compound, functional, electron barrier from the first layer into the second [eV], hole barrier from the first layer into the second [eV], computed first layer's gap [eV], computed second layer's gap [eV]
Hg0.5625Zn0.4375S0.5Se0.5/Hg0.5Zn0.5S on Zn0.875Mg0.125Se(110), HSE06+SOC, 0.111, 0.402, 1.02, 1.53